First-principles data

- LaPdMnGe2 (space group I-4m2), -1% biaxial strain in the (110) plane: r²SCAN lowest optical phonon at the zone centre (negative if imaginary) 71.00 cm⁻¹